PBEsol predicts that L10 PdZn [P4/mmm, tetragonal] has a resistivity of a square wire of width 8 nm at 300 K of 12.0 μΩ-cm.
PBEsol gives Ba5Nb2O9 [I4/mmm, tetragonal] a resistivity of a square wire of width 8 nm at 300 K of 28.1 μΩ-cm.